VNi in P4/mmm by TM (remark: doubtful: it includes the strain energy of another functional's geometry) => formation energy per atom -0.2 eV/atom